1. α-cristobalite SiO2(101) with 4.9 single silanols per nm², band of the symmetric C-H stretch of CH3 bonded to C (mixed with the symmetric C-H stretch of CH2 bonded to C and N; 2 modes per cell) at the reacting site after the step O-H* + SiMe3(NEt2) → O-SiMe2(NEt2)* + CH4, 1.6 nm² cell: PBEsol (remark: the product may have lower forms) mean bond distance of the stretching bonds 1.103 angstrom